Calculations on titanium nitride (TiN) with DFT (PBEsol) yield a N(E) within ~0.4 eV of EF of 0.395 states/eV per atom.
With DFT (PBE), we obtain for Zn substituting for In in InGaAl2N4 in R3m (1 in 4) a computed maximum bandgap in the neighbourhood of the Fermi energy of 1.188 eV and a computed gap between the highest occupied and lowest unoccupied levels of 0.000 eV.
Calculations on a (0001)-cut slab of Mn3Sn intermetallic (about 8 Å thick, with nickel in place of the outermost manganese) with DFT (PBE) yield a N(E) within ~0.2 eV of EF of 0.778 states/eV per atom, a spin polarization near the Fermi level of -11.34 % and a largest local spin magnetic moment μ_spin of 2.565 μ_B.
With DFT (PBEsol), we obtain for tetragonal ordered Si0.75Ge0.25 in P-4m2 a computed VBM–CBM gap of 0.2 eV.
With PBE+rVV10L, we obtain for the (100) surface plane of tetragonal cadmium zinc sulfide (CdZn2S3) in I-4m2 (thickness t = 5.9 Å) an electron affinity of 4.0 eV.
Calculations on tetragonal strontium zirconium titanium oxide (Sr2ZrTiO6) in I4/m with DFT (PBE) yield an a-axis length of 5.682 Å and a c of 8.156 Å.
With DFT (PBE), we obtain for the (11-20) surface plane of rhombohedral iron nickel silicide (FeNiSi4) in R-3m (thickness t = 5.7 Å) (remark: doubtful) a work function Φ of 4.8 eV.
With DFT (PBEsol), we obtain for Cd2As3P in C2 (remark: doubtful) a static k value of 20.
With r²SCAN+D3(BJ), we obtain for the (11-20) surface plane of trigonal ordered ZnS0.5Te0.5 in P3m1 (thickness t = 6.1 Å) an electron affinity of 3.4 eV.
With PBE+D3(BJ), we obtain for a neutral Se vacancy (site 3 of 4) in TaMo3Se8 in P-6m2 (36-atom cell, from the pure elements) a formation energy E_f of 3.2 eV.
Calculations on the neutral point defect V_Se (4-fold site) in a sheet of strontium hafnium selenide (SrHfSe6) (vs. pure elements, 32 atoms/cell) with PET-MAD-S 1.6 (machine-learned potential) yield a formation energy E_f of 0.7 eV.
With DFT (r2SCAN), we obtain for the (11-20) surface plane of hexagonal MoRu intermetallic in P-6m2 (thickness t = 6.8 Å) a surface formation energy of 2.8 J/m2.
Calculations on a freestanding sheet of rhombohedral BiSbSe3 in R3m (1L) with r²SCAN+rVV10 (remark: doubtful) yield an ionisation energy of 5.8 eV.
Calculations on trigonal GeBrI in P3m1 with rev-vdW-DF2 yield a mean atomic volume of 32 Å³ per atom.
Calculations on the (100) surface of PtNi4 in C2/m (10.8 Å film) with RPBE yield a N(E) within ~0.2 eV of EF of 1.604 states/eV per atom, a spin polarization near the Fermi level of -74.72 % and a largest local spin magnetic moment μ_spin of 0.781 μ_B.
With DFT (PBE), we obtain for PtAuIn4 in R-3m (remark: without LO-TO splitting) a top zone-centre optical mode of 133 cm^-1.